Simulation summary

Task: estimate the Stillinger-Weber (force field) result for Cd5S4Se in R3m (-0.8% biaxial strain in the (10-10) plane).
Answer: energy relative to the unstrained structure 1.317 meV per atom and half-trace of the in-plane stress tensor (compression negative) -1.051 GPa

Task: estimate the DFT (PBE) result for Cu5Ni3Pt2 in C2/m, No. 12 (+3% uniaxial strain along [100]).
Answer: energy relative to the unstrained structure 6.778 meV per atom and uniaxial stress σ (positive in tension) 5.639 GPa

Q: What does DFT-LDA give for KHF2 in I4/mcm, No. 140 (-1.2% biaxial strain in the (110) plane)?
A: The energy relative to the unstrained structure is 1.320 meV per atom and the half-trace of the in-plane stress tensor (compression negative) is -0.971 GPa.

Task: estimate the CHGNet 0.3.0 (machine-learned potential) result for FeGe2 in Fmmm (-2% biaxial strain in the (110) plane).
Answer: energy relative to the unstrained structure 4.494 meV per atom and half-trace of the in-plane stress tensor (compression negative) -2.708 GPa

Q: What does MACE-MPA-0+D3(BJ) (machine-learned potential) give for ScIn3O6 in R3, No. 146 (-2.25% biaxial strain in the (0001) plane)?
A: The energy relative to the unstrained structure is 12.37 meV per atom and the half-trace of the in-plane stress tensor (compression negative) is -6.971 GPa.

Q: What does DFT-LDA give for Mo2S2SeTe in P3m1 (+1% biaxial strain in the (0001) plane)?
A: The energy relative to the unstrained structure is 2.856 meV per atom and the half-trace of the in-plane stress tensor (compression negative) is 2.350 GPa.

Q: What does r2SCAN meta-GGA give for Ru6LaLuSi4 in P6/mmm, No. 191 (-2% biaxial strain in the (0001) plane) (remark: doubtful)?
A: The energy relative to the unstrained structure is 12.52 meV per atom.

Task: estimate the SevenNet-l3i5 (machine-learned potential) result for Pb2MnCa in I-4m2, No. 119 (+2% biaxial strain in the (001) plane).
Answer: energy relative to the unstrained structure 3.436 meV per atom and half-trace of the in-plane stress tensor (compression negative) 1.008 GPa

Q: What does rigid-ion Morse (force field) give for Ti2AlCuO6 in R3, No. 146 (+1.2% biaxial strain in the (0001) plane)?
A: The energy relative to the unstrained structure is 3.777 meV per atom and the half-trace of the in-plane stress tensor (compression negative) is 5.213 GPa.

Task: estimate the PET-OMAD-S (machine-learned potential) result for TiGeO4 in Cmmm, No. 65 (+1% biaxial strain in the (010) plane).
Answer: energy relative to the unstrained structure 3.674 meV per atom and half-trace of the in-plane stress tensor (compression negative) 5.912 GPa

Q: What does DFT-LDA give for TiMoS4 in P-6m2 (+1.5% uniaxial strain along [1-100])?
A: The energy relative to the unstrained structure is 2.244 meV per atom and the uniaxial stress σ (positive in tension) is 2.717 GPa.

Task: estimate the MACE-MPA-0 (machine-learned potential) result for Ni2SrAs2 in I4/mmm, No. 139 (+2.4% biaxial strain in the (001) plane, other dimensions held).
Answer: energy relative to the unstrained structure 10.34 meV per atom and half-trace of the in-plane stress tensor (compression negative) 3.583 GPa

Task: estimate the DFT (PBE) result for MgCdSe2 in R3m (+1% biaxial strain in the (10-10) plane).
Answer: energy relative to the unstrained structure 1.172 meV per atom and half-trace of the in-plane stress tensor (compression negative) 0.662 GPa

Task: estimate the PET-OMat-S (machine-learned potential) result for a free-standing 2D crystal of Sn2HfSSe5 (+1% uniaxial strain along a shortest lattice vector, other dimensions held).
Answer: energy relative to the unstrained structure 0.780 meV per atom and σ2D (uniaxial, tensile positive) 0.585 N/m

Q: What does PET-OMat-S (machine-learned potential) give for Ba2TiSnO6 in Pmm2 (+1.5% uniaxial strain along [001], other dimensions held)?
A: The energy relative to the unstrained structure is 1.597 meV per atom and the uniaxial stress σ (positive in tension) is 2.353 GPa.

Task: estimate the PET-OMAD-S (machine-learned potential) result for a free-standing 2D crystal of SnHfS2Se2 (+2% uniaxial strain in its plane, at right angles to a shortest lattice vector).
Answer: energy relative to the unstrained structure 2.667 meV per atom and σ2D (uniaxial, tensile positive) 1.047 N/m